Simulation summary

| Crystal | Case | Theory | Remark | Result |
|---|---|---|---|---|
| amorphous indium-gallium oxide (1:2 In:Ga) | O atom (bonded to 1 In and 2 Ga; 2.55 Å from the defect) at an O vacancy with one H 2.3 Å away (charge -1; as H on metal; the missing O was bonded to 1 In and 3 Ga; the metals nearest to the vacant site are Ga at 1.6 Å, Ga at 1.7 Å, Ga at 2.3 Å, In at 2.7 Å and Ga at 3.3 Å) | DFT-r2SCAN | such values missed their lab check; a learned potential made the glass; metals trap two of the electrons, and in HSE06 such forms are almost never as stable as charge +1 | quadrupole coupling C_Q of ¹⁷O 5.43 MHz; field-gradient asymmetry η 0.79 |
| amorphous indium-zinc oxide (5:1 In:Zn) | O atom (bonded to 2 In and 1 Zn; to 3 In and 1 Zn without the defect; 2.75 Å from the defect) at an O vacancy (charge +2; the missing O was bonded to 3 In; nearest metals In at 2.3 Å, In at 2.4 Å, In at 2.4 Å, In at 3.2 Å and In at 3.5 Å) | HSE06 on r2SCAN geometries | such values missed their lab check; a learned potential made the glass | quadrupole coupling C_Q of ¹⁷O 5.26 MHz |
| amorphous In-Ga oxide (In:Ga = 1:1) | O atom (bonded to 2 In and 1 Ga at 1.86 to 2.11 Å), defect-free, quenched sample 8 | r2SCAN with semicore states | such values missed their lab check; a learned potential made the glass | quadrupole coupling C_Q of ¹⁷O 4.81 MHz |
| amorphous indium-gallium oxide (2:1 In:Ga) | O atom (bonded to 3 In and 1 Ga; 3.58 Å from the defect) at an O vacancy (charge +2; the missing O was bonded to 3 In and 1 Ga; nearest metals In at 2.3 Å, Ga at 2.4 Å, In at 2.5 Å, In at 3.2 Å and Ga at 3.5 Å) | DFT-r2SCAN | such values missed their lab check; a learned potential made the glass | quadrupole coupling C_Q of ¹⁷O 2.68 MHz; field-gradient asymmetry η 0.84 |
| amorphous gallium-zinc oxide (1:5 Ga:Zn) | O atom (bonded to 1 Ga and 3 Zn; 3.21 Å from the defect) at an O vacancy (charge +2; the missing O was bonded to 4 Zn; nearest metals Zn at 2.0 Å, Zn at 2.2 Å, Zn at 2.6 Å, Zn at 2.9 Å and Zn at 3.3 Å) | LAK on r2SCAN geometries | such values missed their lab check; a learned potential made the glass | quadrupole coupling C_Q of ¹⁷O -3.74 MHz |
| amorphous In-Ga-Zn oxide (In:Ga:Zn = 2:1:3) | O atom (bonded to 3 In and 1 Zn; 2.75 Å from the defect) at interstitial H (charge -1; as H on metal; nearest metals In at 1.9 Å, In at 2.0 Å, In at 3.0 Å, Zn at 3.5 Å and Zn at 3.6 Å) | LAK on r2SCAN geometries | such values missed their lab check; a learned potential made the glass; usually not the lowest form at this charge; includes a lasting rearrangement of the glass; the sign means little, as η is near 1 | quadrupole coupling C_Q of ¹⁷O -4.24 MHz |
| amorphous In-Ga-Zn oxide (In:Ga:Zn = 1:1:4) | O atom (bonded to 2 In and 2 Zn; 2.65 Å from the defect) at an O vacancy with one H 3.6 Å away (charge -1; as H on metal; the missing O was bonded to 2 In and 2 Zn; the metals nearest to the vacant site are In at 1.8 Å, In at 2.1 Å, Zn at 2.3 Å, Zn at 2.4 Å and In at 3.5 Å) | LAK on r2SCAN geometries | such values missed their lab check; a learned potential made the glass; it may ionize in a larger cell; metals trap two of the electrons, and in HSE06 such forms are almost never as stable as charge +1 | quadrupole coupling C_Q of ¹⁷O -1.51 MHz |
| Ga2O3 with an amorphous structure | O atom (bonded to 3 Ga at 1.85 to 1.95 Å) (the 2nd highest in coupling of 4 such), melt-quench model no. 7, without defects | LAK on r2SCAN geometries | such values missed their lab check; a learned potential made the glass | quadrupole coupling C_Q of ¹⁷O 5.06 MHz |